formula  space group  case  method  remark  result
uncovered (111) face of In2O3 in its bixbyite form  -  O atom (bonded to H and C, and to In of the surface; donating an H bond to O) of intact adsorbed acetylacetone (enol), adsorbed at an areal density of 0.56/nm²  r2SCAN+rVV10  at best metastable, as a reacted form is lower  interatomic distance between bonded O and H atoms 1.03 Å; interatomic distance between bonded O and C atoms 1.46 Å; oxygen–indium bond distance to the surface 2.18 Å; length of the hydrogen bond donated to oxygen, measured between H and the acceptor 1.48 Å; vertical distance above the highest heavy atom of the adsorbate-free surface 1.0 Å
Si(111) with a monolayer of H (one on each outermost Si atom)  -  etch step (*Si)GeI3 + H2O(g) → *SiH + GeI3(OH)(g) (H2O breaking the last Ge-Si back bond), simulation cell of 1.15 nm²  r2SCAN+rVV10  its k-points omit Γ, so the gap may be too wide  highest occupied level of the slab relative to the vacuum level before reaction -5.56 eV; position of the slab's lowest empty level prior to reaction, with the vacuum level set to zero -4.14 eV; top of the slab's occupied states relative to vacuum at the end of the step, with any evolved gas removed -5.05 eV; lowest unoccupied orbital energy ε_LUMO of the slab relative to E_vac (post-step, any volatile product removed) -3.62 eV
a regular Si-O bond near the interface of SiO2 on the polar faces of 4H-SiC (model 4)  -  1.4 Å into the amorphous SiO2 from interface 1, the Si face, (0001), of 4H-SiC against SiO2, total charge 0, reaction: Si-O + H2 → Si-H + H-O  r2SCAN+rVV10  one path at one site in one model; not checked against measurements  forward energy barrier 2.31 eV; reverse energy barrier 0.90 eV; reaction energy ΔE_r (E_FS − E_IS) 1.41 eV
amorphous Ga2O3  -  Ga atom (bonded to 5 O at 1.89 to 2.00 Å), defect-free, quenched sample 8  r2SCAN with semicore states  such values missed their lab check; a learned potential made the glass  NQCC C_Q for Ga-71 -17.5 MHz
amorphous ternary oxide containing indium and gallium in a mole ratio of 1 to 1  -  Ga atom (bonded to 4 O; 2.84 Å from the defect) at interstitial H (charge -1; as H on metal; nearest metals In at 1.7 Å, Ga at 2.7 Å, In at 2.8 Å, Ga at 2.8 Å and Ga at 3.4 Å)  r2SCAN meta-GGA  such values missed their lab check; a learned potential made the glass; usually not the lowest form at this charge  NQCC C_Q for Ga-71 -12.6 MHz; asymmetry parameter of the nuclear quadrupole interaction 0.61
the reaction Ir(C2H4)2(acac)* → Ir(C2H4)2* + acac* on Ir(211) precovered with 7.7 O per nm²  -  1.82 nm² cell, acac: acetylacetonate  harmonic transition-state theory on RPBE//rev-vdW-DF2  the barrier may be too high, as the path starts above the reactants' lowest state; only an estimate, as no saddle converged; may be too fast, as any rise to the separated fragments isn't counted; the reactant is unbound in this method, so this means little  log10 of the forward rate coefficient in s⁻¹ at 200 °C -16.2; log10 of the forward rate coefficient in s⁻¹ at 300 °C -11.1; log10 of the forward rate coefficient in s⁻¹ at 400 °C -7.5
O vacancy complexed with added chlorine near the interface of an Al2O3 film with its Si(001) substrate  -  in amorphous Al2O3, 0.2 Å from interface 1, where the upper (001) face of Si meets Al2O3  TASK  one site in one model; the same calculation in HSE06 missed its lab check  +1/-1 trap level above the silicon valence band edge 0.87 eV
amorphous ternary oxide containing indium and gallium in a mole ratio of 1 to 5  -  O atom (bonded to 3 Ga; 3.39 Å from the defect) at an O vacancy (charge 0; the missing O was bonded to 4 Ga; nearest metals Ga at 1.9 Å, Ga at 1.9 Å, Ga at 2.4 Å, Ga at 2.8 Å and Ga at 3.1 Å)  HSE06 on r2SCAN geometries  such values missed their lab check; a learned potential made the glass; includes a lasting rearrangement of the glass  ¹⁷O quadrupolar coupling constant C_Q 3.36 MHz
amorphous ternary oxide containing indium and zinc in a mole ratio of 1 to 2  -  O atom (bonded to 3 In and 1 Zn; 3.80 Å from the defect) at an O vacancy holding one H (charge +1; as H on metal; the missing O was bonded to 4 Zn; nearest metals Zn at 1.8 Å, Zn at 1.8 Å, Zn at 2.0 Å, Zn at 2.4 Å and Zn at 3.1 Å)  HSE06 on r2SCAN geometries  such values missed their lab check; a learned potential made the glass  ¹⁷O quadrupolar coupling constant C_Q 2.96 MHz
Ni2Al3  P-3m1  Ga on Ni's site  r2SCAN meta-GGA  -  Bader charge on Ga -1.56 e; Ga site moment, m(Ga) 0 μB; relaxation volume ΔV_rel 7.6 Å3; minimum Ga-Al distance 2.53 Å; minimum Ga-Ni distance 2.65 Å
alpha-Al2O3  -  (C_O + Zn_Al) complex, charge +1, C1 symmetry, atom: the defect's C, with 2 O, 1 Zn and 2 Al as neighbours  r2SCAN meta-GGA  -  maximum eigenvalue of the atom's 3×3 on-site Hessian block (all other atoms frozen) 28.3 eV/Å²; on-site force constant along the intermediate principal axis (all other atoms fixed) 21.8 eV/Å²; smallest eigenvalue of the on-site force-constant matrix with all other atoms held fixed 14.2 eV/Å²
zircon-type ZrSiO4  -  (F_O + P_Si) complex, charge 0, atom: O with 1 P at 1.57 Å and 2 Zr at 2.24 to 2.27 Å, 1.6 Å from the defect  HSE06 ΔSCF on r2SCAN geometries  such values missed their lab check  O 1s core-electron binding energy shift (ΔCEBE) relative to the pristine lattice 0.60 eV
α-cristobalite SiO2 (101) with a trimethylsiloxy grafting density of 2.4 nm⁻² and a surface OH density of 2.4 nm⁻²  -  C atom (in a molecule with no bond to the surface; bonded to 3 H and N; one of 4 alike) of intact adsorbed W(NtBu)2(NMe2)2, adsorbed at an areal density of 0.61/nm²  HSE06 ΔSCF on r2SCAN+rVV10 geometries  not checked against measurements; one of several forms of this termination  C 1s binding energy shift with respect to C bonded to 3 H and N in gas-phase BTBMW -0.91 eV
gaseous SrCl2  -  name: strontium dichloride  binary-encounter-Bethe (BEB) theory on G0W0 levels//ωB97X-D3(BJ)  this method missed its lab check  peak electron-impact TICS 11.6 Å²
amorphous ternary oxide containing indium and zinc in a mole ratio of 1 to 5  -  O atom (bonded to 2 In and 1 Zn; 3.61 Å from the defect) at interstitial H (charge +1; as a hydroxyl; nearest metals Zn at 2.4 Å, Zn at 2.4 Å, Zn at 2.5 Å, Zn at 2.8 Å and Zn at 2.8 Å)  r2SCAN meta-GGA  such values missed their lab check; a learned potential made the glass  ¹⁷O quadrupolar coupling constant C_Q 4.98 MHz; asymmetry parameter of the nuclear quadrupole interaction 0.17
second transition state in the aqueous cleavage of the Si-N bond of Si(OSiH3)3-NHSiH3 (a cluster model of silicon oxynitride) by F⁻ with NH4⁺  -  3 further explicit waters, etchant at 1 mol/L, its parts already together, associative path; at this point: H transfer  B3LYP-D4/C-PCM  -  length of the Si–N bond to the leaving group 1.859 Å; absolute value of the imaginary frequency 1084 cm⁻¹